DFT results

Calculations on a tungsten–yttrium defect pair (W(Hf)–Y(Hf)) in m-HfO2 (charge -1, spin 1, about C1 symmetry, nucleus: Hf with 7 O at 2.05 to 2.25 Å, 3.41 Å from the atom with the most spin) with PBEsol on HSE06 geometries (remark: hardly checked against measurements for such a metal; the isotropic part lacks core polarization) yield a ¹⁷⁷Hf Fermi contact hyperfine interaction of 9.81 MHz and an axial part (A∥ − A_iso)/2 of the ¹⁷⁷Hf hyperfine tensor of -0.27 MHz.